monoclinic Sr3PO4N in C2/m by r2SCAN+U, at the ground state's structure → Eu²⁺ 5d level depth below the CBM (est.) 0.99 eV